Calculated properties

the third transition state in the aqueous cleavage of the Si-O bond of Si(OH)3-OSiH3 (a cluster model of SiO2) by H3PO4 with H3O⁺, 3 further explicit waters, etchant at 1 mol/L, its parts already together, associative path; at this point: Si-O breaks and H transfer | ωB97M-V/SMD//B3LYP-D4 | Wiberg bond index of the Si–O bond to the leaving group: 0.28 | IAO charge on the central Si atom: 1.91 e | IAO atomic charge on the departing O atom: -0.84 e
second transition state in the aqueous cleavage of the Si-O bond of Si(OSi(OH)3)2(OH)-OSi(OH)3 (a cluster model of SiO2) by OH⁻, 3 further explicit waters, etchant at 1 mol/L, associative path; at this point: H transfer | ωB97M-V/SMD//B3LYP-D4 | Wiberg bond index of the Si–O bond to the leaving group: 0.53 | IAO charge on the central Si atom: 1.88 e | IAO atomic charge on the departing O atom: -1.02 e
second transition state in the aqueous cleavage of the Si-O bond of Si(OCH3)2(CH2CH2CH3)-OCH3 by acid hydrolysis with H3O⁺, 3 further explicit waters, etchant at 1 mol/L, associative path; at this point: Si-O breaks and H transfer | ωB97M-V/SMD//B3LYP-D4 | Wiberg bond index of the Si–O bond to the leaving group: 0.22 | IAO charge on the central Si atom: 1.77 e | IAO atomic charge on the departing O atom: -0.56 e
second intermediate in the aqueous cleavage of the Si-O bond of Si(OSi(OH)3)(OH)2-OSi(OH)3 (a cluster model of SiO2) by HF, 3 further explicit waters, etchant at 1 mol/L, associative path; at this point: adduct | ωB97M-V/SMD//B3LYP-D4 | Wiberg bond index of the Si–O bond to the leaving group: 0.33 | IAO charge on the central Si atom: 1.94 e | IAO atomic charge on the departing O atom: -0.87 e | Si-F Wiberg bond order (new bond): 0.53
first intermediate in the aqueous cleavage of the Si-O bond of SiF3-OSi(OH)3 (a cluster model of SiO2) by HF with acetic acid, 3 further explicit waters, etchant at 1 mol/L, its parts already together, associative path; at this point: adduct | ωB97M-V/SMD//B3LYP-D4 | Wiberg bond index of the Si–O bond to the leaving group: 0.69 | IAO charge on the central Si atom: 2.06 e | IAO atomic charge on the departing O atom: -1.03 e
second intermediate in the aqueous cleavage of the Si-O bond of Si(OH)3-OTi(OH)3 (a cluster model of a silicate of Ti) by HF with H3O⁺, 3 further explicit waters, etchant at 1 mol/L, its parts already together, associative path; at this point: adduct | ωB97M-V/SMD//B3LYP-D4 | Wiberg bond index of the Si–O bond to the leaving group: 0.69 | IAO charge on the central Si atom: 1.93 e | IAO atomic charge on the departing O atom: -0.85 e | Si-F Wiberg bond order (new bond): 0.51
first intermediate in the aqueous cleavage of the Si-O bond of SiF2-O in the ring SiF2O(SiH2O)2 (a cluster model of strained SiO2) by HF2⁻, 3 further explicit waters, etchant at 1 mol/L, associative path; at this point: adduct | ωB97M-V/SMD//B3LYP-D4 | Wiberg bond index of the Si–O bond to the leaving group: 0.64 | IAO charge on the central Si atom: 1.99 e | IAO atomic charge on the departing O atom: -1.01 e
third transition state in the aqueous cleavage of the Si-O bond of Si(CH3)(OH)2-OSi(OH)3 (a cluster model of a low-k organosilicate) by HF with H3O⁺, 3 further explicit waters, etchant at 1 mol/L, its parts already together, associative path; at this point: H transfer | ωB97M-V/SMD//B3LYP-D4 | Wiberg bond index of the Si–O bond to the leaving group: 0.31 | IAO charge on the central Si atom: 1.85 e | IAO atomic charge on the departing O atom: -0.87 e